First-principles data

Formula & Space group & Case & Theory & Result \\
\hline
Sr3AlHO4 & I4/mcm & holes & HSE06 + SOC & Seebeck coefficient at 900 K and a carrier concentration of 1e+18 cm⁻³ 752 μV/K; Seebeck coefficient at 900 K and a carrier concentration of 1e+19 cm⁻³ 555 μV/K; Seebeck coefficient at 900 K and a carrier concentration of 1e+20 cm⁻³ 360 μV/K; Seebeck coefficient at 900 K and a carrier concentration of 1e+21 cm⁻³ 186 μV/K \\
Sb₂S₃ & P-1 & valence-band holes & r2SCAN + SOC & maximum power factor per unit relaxation time (PF/τ) at 300 K 6.8 ×10¹⁰ W/(m K² s); maximum power factor per unit relaxation time (PF/τ) at 600 K 13 ×10¹⁰ W/(m K² s); maximum power factor per unit relaxation time (PF/τ) at 900 K 18 ×10¹⁰ W/(m K² s) \\
La4O4Se2S & Amm2 & - & DFT-r2SCAN & refractive index na (E ∥ a) 3.060; refractive index for light polarized along the b axis 2.287; refractive index nc (E ∥ c) 2.213 \\
MgBeSi2P4 & I-4 & - & DFT-r2SCAN & r.m.s. amplitude of thermal vibration of P along the c-axis at T = 298 K 0.080 Å; P RMS displacement ⊥ c at 298 K 0.080 Å \\
Sr₂NiCuSb₂ & P-6m2 & - & PBEsol + SOC & Drude plasma energy 3.1 eV; Fermi-surface rms of the electron group velocity 0.46 ×10⁶ m/s; logarithmic average phonon frequency ω_log 13 meV; ħω̄_2 15 meV; λ⟨(ħω)²⟩ 46 meV²; phonon energy at 50% of the integrated e-ph coupling strength λ 12 meV \\
GeAs & R3m & at 600 K & r2SCAN+rVV10 & median group velocity vg of the heat carriers in the most thermally resistive direction 1.2 km/s; τ_median of heat carriers along the axis of smallest κ 78 ps \\
MnUO₄ & Imma & absolute temperature 600 K & r2SCAN+U & a-axis κph within one 100 nm crystallite 3.3 W/m-K; lattice contribution to the thermal conductivity along b within one grain of size 100 nm 3.6 W/m-K; lattice thermal conductivity κL of an individual 100 nm crystallite along the c axis 2.2 W/m-K \\
ThOS & P4/nmm & absolute temperature 300 K & DFT-r2SCAN & a-axis κph within one 100 nm crystallite 7.4 W/m-K; lattice contribution to the thermal conductivity along b within one grain of size 100 nm 7.4 W/m-K; lattice thermal conductivity κL of an individual 100 nm crystallite along the c axis 3.5 W/m-K \\